Computed values

r²SCAN on HSE06 geometries predicts that a H interstitial neighboring Se incorporated on the As sublattice in zinc blende GaAs (F-43m) (charge +1, spin 1/2, about C3v symmetry, nucleus: As with 4 Ga at 2.42 to 2.46 Å, 3.63 Å from the atom with the most spin, mean of 3 alike) (remark: this charge is never the stable one; the isotropic part lacks core polarization; in a test radical the isotropic part was over 25% off the all-electron value) has a ⁷⁵As isotropic hyperfine coupling constant a_iso of 18.9 MHz and a b(⁷⁵As) (anisotropic hf term, A∥ = a + 2b) of 1.60 MHz.